{"formula": "AgAuCuIn", "sg": "Pmm2, #25", "case": "2 + 2 superlattice", "xc": "DFT-r2SCAN", "avg. distance from Au to its 12 NNs [angstrom]": 2.902}